Computed values

We ran r2SCAN on tetragonal SiTe2 (I-42d, #122) (-0.8% strain applied along the [001] axis) and found that its strain energy per atom is 0.080 meV/atom and its σ (uniaxial, tension positive) is -0.095 GPa.

We ran PBEsol on monoclinic Hg2Zn2Se3Te (Cm, #8) (under biaxial strain of -1.2% in the (001) plane) (remark: without LO-TO splitting) and found that its highest-frequency Γ mode without LO–TO splitting is 216 1/cm.

When rhombohedral Cd2SSe (R3m, #160) (under biaxial strain of +1.5% in the (0001) plane) is calculated with MS1, the strain energy per atom is 2.917 meV/atom and the average in-plane stress (tensile positive) is 1.314 GPa.

When trigonal Pb2CdI6 (P-31m, #162) is calculated with HISS+SOC, the theoretical bandgap is 2.76 eV.

When monoclinic Ag2Al2SO3 (Pc, #7) is calculated with r2SCAN, the electron effective mass m* is 0.30 m₀.

We ran r2SCAN on orthorhombic Hf2ZrTa3Cr6 (Cmmm, #65) and found that its theoretical bandgap is 0.00 eV.

We ran HSEsol on CaNiRuGe2 (I-4m2) and found that its theoretical bandgap is 0.00 eV.

When ZnHfN2 (R-3m) is calculated with LDA, the volume per atom is 10.7 Å³/atom.